DFT results

With r2SCAN, we obtain for Y<sub>2</sub>Mg<sub>3</sub>Ag<sub>9</sub> intermetallic [C222, #21] an interband imaginary permittivity ε″ at 0.5 eV of 92, an interband imaginary permittivity ε″ at 0.75 eV of 48, an interband imaginary permittivity ε″ at 1 eV of 43, an interband imaginary permittivity ε″ at 1.25 eV of 33, an interband imaginary permittivity ε″ at 1.5 eV of 23 and an interband imaginary permittivity ε″ at 2 eV of 9.5.